Calculated properties

compound	symmetry	method	RI (long-wavelength limit)	ε_inf	index of refraction n for 589 nm light	long-wavelength birefringence	birefringence at 589 nm	Abbe value
Br9 Ca1 Cs3 Sr2	P-3m1, no. 164	r2SCAN+rVV10 shifted to the HSE06 gap	1.70	2.87	1.72	0.000	0.000	35
Al1 Cl6 Mg1 Tl1	P312, no. 149	r2SCAN+rVV10 shifted to the HSE06 gap	1.77	3.14	1.80	0.028	0.032	35